Simulation summary

Q: What does RPBE + Boltzmann transport give for Heusler ScNi₂Ga (remark: the same calculation in r2SCAN missed its lab check; the phonons aren't converged)?
A: The electron mean free path at 295 K, as ρλ over the phonon-limited resistivity is 4.24 nm and the current-weighted electron mean free path at 295 K is 4.76 nm.

Q: What does r2SCAN + Boltzmann transport give for Ta3AlC2 (space group P63/mmc) (remark: this method missed its lab check)?
A: The electron mean free path at 295 K, as ρλ over the phonon-limited resistivity (along a) is 30.2 nm, the electron mean free path at 295 K, as ρλ over the phonon-limited resistivity (along c) is 27.3 nm, the current-weighted electron mean free path at 295 K (along a) is 31.8 nm and the current-weighted electron mean free path at 295 K (along c) is 29.0 nm.

Task: estimate the r2SCAN+SOC + Boltzmann transport result for Ta₃B₂ (space group #127) (remark: the same calculation in r2SCAN missed its lab check).
Answer: electron mean free path at 295 K, as ρλ over the phonon-limited resistivity (along a) 15.7 nm, electron mean free path at 295 K, as ρλ over the phonon-limited resistivity (along c) 16.8 nm, current-weighted electron mean free path at 295 K (along a) 17.1 nm and current-weighted electron mean free path at 295 K (along c) 17.7 nm

Q: What does r2SCAN + Boltzmann transport give for cubic Laves phase Al₂Sc (remark: this method missed its lab check)?
A: The electron mean free path at 295 K, as ρλ over the phonon-limited resistivity is 8.70 nm and the current-weighted electron mean free path at 295 K is 9.64 nm.

Q: What does RPBE + Boltzmann transport give for Pd₅ZnP (space group #123) (remark: the same calculation in r2SCAN missed its lab check)?
A: The electron mean free path at 295 K, as ρλ over the phonon-limited resistivity (along a) is 12.0 nm, the electron mean free path at 295 K, as ρλ over the phonon-limited resistivity (along c) is 10.3 nm, the current-weighted electron mean free path at 295 K (along a) is 13.2 nm and the current-weighted electron mean free path at 295 K (along c) is 11.1 nm.

Task: estimate the r2SCAN + Boltzmann transport result for CrB-type MoB (remark: this method missed its lab check).
Answer: electron mean free path at 295 K, as ρλ over the phonon-limited resistivity (along a) 5.77 nm, electron mean free path at 295 K, as ρλ over the phonon-limited resistivity (along b) 6.39 nm, electron mean free path at 295 K, as ρλ over the phonon-limited resistivity (along c) 5.44 nm, current-weighted electron mean free path at 295 K (along a) 6.24 nm, current-weighted electron mean free path at 295 K (along b) 7.12 nm and current-weighted electron mean free path at 295 K (along c) 6.46 nm

Q: What does r2SCAN+SOC + Boltzmann transport give for NiAs-type RhTe (remark: the same calculation in r2SCAN missed its lab check)?
A: The electron mean free path at 295 K, as ρλ over the phonon-limited resistivity (along a) is 4.30 nm, the electron mean free path at 295 K, as ρλ over the phonon-limited resistivity (along c) is 3.45 nm, the current-weighted electron mean free path at 295 K (along a) is 4.58 nm and the current-weighted electron mean free path at 295 K (along c) is 4.17 nm.

Q: What does r2SCAN+SOC + Boltzmann transport give for AlB2-type NbB₂ (remark: the same calculation in r2SCAN missed its lab check)?
A: The electron mean free path at 295 K, as ρλ over the phonon-limited resistivity (along a) is 6.19 nm, the electron mean free path at 295 K, as ρλ over the phonon-limited resistivity (along c) is 6.04 nm, the current-weighted electron mean free path at 295 K (along a) is 6.82 nm and the current-weighted electron mean free path at 295 K (along c) is 6.68 nm.

Task: estimate the RPBE + Boltzmann transport result for PtAg₃ (space group #221) (remark: the same calculation in r2SCAN missed its lab check).
Answer: electron mean free path at 295 K, as ρλ over the phonon-limited resistivity 35.5 nm and current-weighted electron mean free path at 295 K 38.1 nm

Task: estimate the r2SCAN + Boltzmann transport result for C54 TiSi₂ (a < b < c) (remark: this method missed its lab check).
Answer: electron mean free path at 295 K, as ρλ over the phonon-limited resistivity (along a) 10.6 nm, electron mean free path at 295 K, as ρλ over the phonon-limited resistivity (along b) 10.7 nm, electron mean free path at 295 K, as ρλ over the phonon-limited resistivity (along c) 12.0 nm, current-weighted electron mean free path at 295 K (along a) 11.5 nm, current-weighted electron mean free path at 295 K (along b) 12.1 nm and current-weighted electron mean free path at 295 K (along c) 13.5 nm

Task: estimate the r2SCAN + Boltzmann transport result for MnP-type NiSi (remark: this method missed its lab check).
Answer: electron mean free path at 295 K, as ρλ over the phonon-limited resistivity (along a) 12.2 nm, electron mean free path at 295 K, as ρλ over the phonon-limited resistivity (along b) 13.7 nm, electron mean free path at 295 K, as ρλ over the phonon-limited resistivity (along c) 15.8 nm, current-weighted electron mean free path at 295 K (along a) 13.0 nm, current-weighted electron mean free path at 295 K (along b) 14.7 nm and current-weighted electron mean free path at 295 K (along c) 16.1 nm

Q: What does r2SCAN + Boltzmann transport give for ZrIr (space group Cmcm) (remark: this method missed its lab check)?
A: The electron mean free path at 295 K, as ρλ over the phonon-limited resistivity (along a) is 13.2 nm, the electron mean free path at 295 K, as ρλ over the phonon-limited resistivity (along b) is 11.2 nm, the electron mean free path at 295 K, as ρλ over the phonon-limited resistivity (along c) is 14.3 nm, the current-weighted electron mean free path at 295 K (along a) is 13.8 nm, the current-weighted electron mean free path at 295 K (along b) is 12.9 nm and the current-weighted electron mean free path at 295 K (along c) is 15.6 nm.

Task: estimate the r2SCAN + Boltzmann transport result for beta′-AgZn (space group Pm-3m) (remark: this method missed its lab check).
Answer: electron mean free path at 295 K, as ρλ over the phonon-limited resistivity 15.2 nm and current-weighted electron mean free path at 295 K 15.7 nm

Task: estimate the PBEsol + Boltzmann transport result for WAlB MAB phase (remark: the same calculation in r2SCAN missed its lab check).
Answer: electron mean free path at 295 K, as ρλ over the phonon-limited resistivity (along a) 11.8 nm, electron mean free path at 295 K, as ρλ over the phonon-limited resistivity (along b) 9.34 nm, electron mean free path at 295 K, as ρλ over the phonon-limited resistivity (along c) 11.5 nm, current-weighted electron mean free path at 295 K (along a) 13.6 nm, current-weighted electron mean free path at 295 K (along b) 10.4 nm and current-weighted electron mean free path at 295 K (along c) 13.4 nm

Task: estimate the PBEsol + Boltzmann transport result for D022-TiGa₃ (remark: the same calculation in r2SCAN missed its lab check).
Answer: electron mean free path at 295 K, as ρλ over the phonon-limited resistivity (along a) 12.5 nm, electron mean free path at 295 K, as ρλ over the phonon-limited resistivity (along c) 12.2 nm, current-weighted electron mean free path at 295 K (along a) 13.3 nm and current-weighted electron mean free path at 295 K (along c) 12.7 nm

Task: estimate the r2SCAN + Boltzmann transport result for L12 NbRu₃ (remark: this method missed its lab check; the mean free path is too short for Boltzmann transport to be reliable).
Answer: electron mean free path at 295 K, as ρλ over the phonon-limited resistivity 3.80 nm and current-weighted electron mean free path at 295 K 4.97 nm

Q: What does r2SCAN + Boltzmann transport give for breithauptite (NiSb) (space group #194) (remark: this method missed its lab check)?
A: The electron mean free path at 295 K, as ρλ over the phonon-limited resistivity (along a) is 13.0 nm, the electron mean free path at 295 K, as ρλ over the phonon-limited resistivity (along c) is 10.6 nm, the current-weighted electron mean free path at 295 K (along a) is 13.4 nm and the current-weighted electron mean free path at 295 K (along c) is 12.5 nm.

Task: estimate the RPBE + Boltzmann transport result for LiAg₂Ge (space group #225) (remark: the same calculation in r2SCAN missed its lab check).
Answer: electron mean free path at 295 K, as ρλ over the phonon-limited resistivity 8.44 nm and current-weighted electron mean free path at 295 K 8.68 nm

Task: estimate the PBEsol + Boltzmann transport result for BaAg₅ (space group #191) (remark: the same calculation in r2SCAN missed its lab check).
Answer: electron mean free path at 295 K, as ρλ over the phonon-limited resistivity (along a) 5.39 nm, electron mean free path at 295 K, as ρλ over the phonon-limited resistivity (along c) 7.48 nm, current-weighted electron mean free path at 295 K (along a) 7.03 nm and current-weighted electron mean free path at 295 K (along c) 8.25 nm

Task: estimate the r2SCAN + Boltzmann transport result for Pt5AgSi (space group P4/mmm) (remark: this method missed its lab check).
Answer: electron mean free path at 295 K, as ρλ over the phonon-limited resistivity (along a) 6.78 nm, electron mean free path at 295 K, as ρλ over the phonon-limited resistivity (along c) 5.39 nm, current-weighted electron mean free path at 295 K (along a) 8.85 nm and current-weighted electron mean free path at 295 K (along c) 6.28 nm

Task: estimate the RPBE + Boltzmann transport result for α-Ti (remark: the lattice has imaginary phonons at 295 K in one or more functionals; the mean free path is too short for Boltzmann transport to be reliable).
Answer: electron mean free path at 295 K, as ρλ over the phonon-limited resistivity (along a) 2.84 nm, electron mean free path at 295 K, as ρλ over the phonon-limited resistivity (along c) 2.29 nm, current-weighted electron mean free path at 295 K (along a) 3.12 nm and current-weighted electron mean free path at 295 K (along c) 2.74 nm

Q: What does r2SCAN+SOC + Boltzmann transport give for SrAg₂Si₂ (space group #139) (remark: the same calculation in r2SCAN missed its lab check)?
A: The electron mean free path at 295 K, as ρλ over the phonon-limited resistivity (along a) is 14.6 nm, the electron mean free path at 295 K, as ρλ over the phonon-limited resistivity (along c) is 16.4 nm, the current-weighted electron mean free path at 295 K (along a) is 15.2 nm and the current-weighted electron mean free path at 295 K (along c) is 16.4 nm.

Q: What does r2SCAN + Boltzmann transport give for L12 ScRh₃ (remark: this method missed its lab check)?
A: The electron mean free path at 295 K, as ρλ over the phonon-limited resistivity is 5.30 nm and the current-weighted electron mean free path at 295 K is 6.69 nm.

Task: estimate the r2SCAN + Boltzmann transport result for CaCu5-type SrCu₅ (remark: this method missed its lab check).
Answer: electron mean free path at 295 K, as ρλ over the phonon-limited resistivity (along a) 10.5 nm, electron mean free path at 295 K, as ρλ over the phonon-limited resistivity (along c) 10.5 nm, current-weighted electron mean free path at 295 K (along a) 12.8 nm and current-weighted electron mean free path at 295 K (along c) 11.2 nm